Calculated properties

a (112̄0)-oriented RhCu₃Al₆ surface (space group P3m1, trigonal) (4.1 Å slab) was studied in DFT-HSE06, where its work function φ equals 4.65 eV.